Within PET-OMat-S (machine-learned potential), tetragonal NpGa3 (space group P4/mmm) (+2.25% [110] uniaxial strain, lateral dimensions fixed) (remark: not the ground state) is found to have a strain energy of 3.919 meV per atom and an axial stress under uniaxial loading (tensile positive) of 2.707 GPa. Within r²SCAN, tetragonal CrCo2PdN (space group P4/mmm) (uniaxially strained by +2.4% along [001]) is found to have a net magnetic moment μ of 1.3 μ_B/atom. Within PET-MAD-S 1.6 (machine-learned potential), monoclinic Ag5Ge (space group C2/m) is found to have a wavenumber of the lowest-lying optical phonon at the Brillouin zone centre (negative if imaginary) of 48.86 cm⁻¹. Within PET-OMat-S (machine-learned potential), Mg2Zn5S5Se2 (space group R3m) is found to have an elastic constant C44 of 21.40 GPa, a Voigt-Reuss-Hill Poisson ratio ν_VRH of 0.309, a longitudinal sound velocity vl (polycrystalline) of 5.039 km/s, a S-wave velocity of the polycrystalline material of 2.648 km/s and a θD^el of 314.6 K. Within PBEsol+DMFT, tetragonal MnPd5Si (space group P4/mmm) (biaxially strained by +2.4% in the (001) plane) is found to have a calculated bandgap energy of 0.0 eV. Sr4Au3Sb (space group I4/mmm) (-2% biaxial strain in the (001) plane) was studied in r²SCAN, where its a-axis length equals 5.390 Å, its lattice parameter c equals 15.67 Å, its ρ_calc equals 7.755 g cm⁻³, its average nearest-neighbor distance ⟨dNN⟩ equals 3.287 Å, its minimum first-shell coordination distance d_min of Sb equals 3.352 Å and its longest Sb bond length in the first coordination shell equals 3.352 Å. Within SCAN+rVV10, monoclinic C4H4Cl2HgN2O (space group P21/c) (pressurized to 6 GPa) is found to have an electron effective mass m* of 1.38 m_e. orthorhombic Hf2Fe2Zn (space group Immm) was studied in r²SCAN, where its electronic density of states near the Fermi level (within about 0.2 eV) equals 0.605 states/eV per atom. Within TPSS, alpha-TiCl3 is found to have a net magnetic moment μ of 0.2 μ_B/atom. Within GGA-PBEsol, YScGa2O6 (space group P-3) is found to have a calculated bandgap energy of 2.9 eV. A two-dimensional crystal of C3NH5Cl was studied in SCAN, where its electron effective mass m* equals 6.49 m_e. trigonal ZrNbC (space group P-3m1) (pressurized to 10 GPa) was studied in DFT-LDA, where its electronic density of states near the Fermi level (within about 0.4 eV) equals 0.727 states/eV per atom. Within GGA-PBEsol, CrZr2NbN4 (space group I-4m2) (no spin) is found to have an electronic density of states near the Fermi level (within about 0.4 eV) of 0.719 states/eV per atom and an energy referenced to the state obtained from a ferromagnetic (FM) initial guess of 504.0 meV per Cr atom. orthorhombic Ba2RhPdSn4 (space group Amm2) (pressurized to 1.5 GPa) was studied in r²SCAN, where its a-axis length equals 7.702 Å, its lattice parameter b equals 4.390 Å, its lattice parameter c equals 12.59 Å, its ρ_calc equals 7.480 g cm⁻³, its average nearest-neighbor distance ⟨dNN⟩ equals 2.905 Å and its minimum first-shell coordination distance d_min of Sn equals 2.731 Å. tetragonal W3CoNi4 (space group P4/mmm) was studied in OFR2 (remark: doubtful: it includes the strain energy of another functional's geometry), where its formation energy from the elements equals 0.1 eV per atom. tetragonal CrCo8 (space group I4/mmm) was studied in PBEsol+DMFT, where its maximum long-time d-shell magnetic moment in the paramagnetic phase equals 0.473 Bohr magnetons, its largest equal-time local magnetic moment of any d shell equals 2.106 Bohr magnetons and its QP mass enhancement equals 1.816.